{"compound": "hexagonal WSi2", "space_group": "P6222", "system": "V substituting for Si, 1 in 18", "method": "vdW-DF-cx", "remark": "doubtful: it includes the strain energy of another functional's geometry", "substitutional energy [eV]": 0.9}
{"compound": "Ca5Pb3", "space_group": "P63/mcm", "system": "Ag substituting for Pb, 1 in 12", "method": "PET-OMat-S (machine-learned potential)", "substitutional energy [eV]": 0.7}
{"compound": "Al2In5P7", "space_group": "P1, #1", "system": "Ge_In defect (site 2 of 5), 1 in every 10 substituted", "method": "hybrid DFT (HSE06)", "substitutional energy [eV]": 1.6}
{"compound": "Al4RhIr3", "space_group": "I4/mmm, #139", "system": "Ge_Al defect, 1 in every 16 substituted", "method": "MACE-MPA-0 (machine-learned potential)", "substitutional energy [eV]": 1.9}
{"compound": "Zr4InN2", "space_group": "Cmcm", "system": "Cd substituting for In, 1 in 4", "method": "TM", "remark": "doubtful: it includes the strain energy of another functional's geometry", "substitutional energy [eV]": 0.5}
{"compound": "W2Nb3Ta3C4", "space_group": "P3m1, #156", "system": "B_C defect (next to 3 Nb and 3 W), 1 in every 16 substituted", "method": "BEEF-vdW", "remark": "doubtful: it includes the strain energy of another functional's geometry", "substitutional energy [eV]": 0.1}
{"compound": "Nb9Mo7", "space_group": "Pm-3m", "system": "Zr substituting for Nb (next to 8 Nb), 1 in 18", "method": "DFT-PBEsol", "substitutional energy [eV]": 0.5}
{"compound": "La4Ni3O8", "space_group": "I4/mmm", "system": "P substituting for Ni (site 2 of 2), 1 in 6", "method": "hybrid DFT (HSE06)", "remark": "doubtful: it includes the strain energy of another functional's geometry", "substitutional energy [eV]": -2.0}